First-principles data

monoclinic HfO2 (P21/c), Ni on Hf's site, net spin 1 μB at charge -1 and 2 μB at charge -2 by HISS (remark: the spin is unsure; the host also self-traps holes; such barriers missed their lab check, and real ones can be far lower) → classical activation energy for hole capture at charge -2, from the CC diagram 0.10 eV, Marcus barrier for hole capture in charge state -2 0.03 eV